Computed values

r²SCAN shifted to the HSE06 gap gives thallium promethium molybdenum oxide (TlPmMo2O8) [P4/nnc] a refractive index perpendicular to the c axis at 589 nm of 2.14 and a refractive index n in the crystallographic c direction at λ = 589 nm of 2.18.